Calculated properties

When a neutral Mn monovacancy in FeLa$_{2}$MnSi$_{2}$ (space group P$\bar{4}$m2, tetragonal) (24-atom cell, from the pure elements) is calculated with MACE-MPA-0 (machine-learned potential), the formation energy is 0.75 eV.
We ran SCAN on a neutral Co monovacancy in cobalt triantimonide (space group Im$\bar{3}$, cubic) (32-atom cell, Sb-rich) (remark: doubtful: it includes the strain energy of another functional's geometry) and found that its formation energy is 1.43 eV.
We ran PBEsol on a neutral Ga-on-Sb antisite in As$_{3}$Ga$_{4}$Sb (space group P$\bar{4}$3m, cubic) (32-atom cell, from the pure elements) and found that its formation energy is 1.50 eV.
When a neutral Ga-on-In antisite (site 1 of 2) in Ga$_{3}$In$_{2}$N$_{5}$ (space group R3m, rhombohedral) (30-atom cell, from the pure elements) is calculated with PBE (remark: doubtful: it includes the strain energy of another functional's geometry), the formation energy is -1.82 eV.
We ran MACE-MPA-0 (machine-learned potential) on a neutral Ge monovacancy in phenacite-type trigermanium tetranitride (28-atom cell, N-rich) and found that its formation energy is 8.37 eV.
When a neutral Si monovacancy (site 2 of 2) in GeN$_{8}$Si$_{5}$ (space group I$\bar{4}$, tetragonal) (28-atom cell, from the pure elements) is calculated with SevenNet-0 (machine-learned potential), the formation energy is 10.29 eV.
When a neutral Mg monovacancy in AsBrCaMg (space group Pmm2, orthorhombic) (32-atom cell, from the pure elements) is calculated with PET-OMat-S (machine-learned potential), the formation energy is 2.62 eV.
We ran SCAN on neutral Li in an interstitial position in FeH$_{8}$Mg$_{2}$Sr (space group P$\bar{3}$m1, trigonal) (36-atom cell, from the pure elements) (remark: doubtful: it includes the strain energy of another functional's geometry) and found that its formation energy is 1.05 eV.
We ran r2SCAN on a neutral Cs monovacancy in CsGaS$_{2}$-mC16 (32-atom cell, from the pure elements) and found that its formation energy is 4.35 eV.
When a neutral P interstitial in molybdenum monophosphide (space group Amm2, orthorhombic) (under +2% of biaxial strain in the (10-10) plane, 32-atom cell, P-rich) is calculated with PBE, the formation energy is 4.33 eV.
When neutral H in an interstitial position in Au$_{7}$InO$_{4}$ (space group C2/m, monoclinic) (36-atom cell, from the pure elements) is calculated with r2SCAN, the formation energy is 0.87 eV.
We ran PBEsol on a neutral Co monovacancy in Co$_{2}$S$_{4}$Zn (space group Fd$\bar{3}$m, cubic) (28-atom cell, from the pure elements) (remark: doubtful: it includes the strain energy of another functional's geometry) and found that its formation energy is 3.38 eV.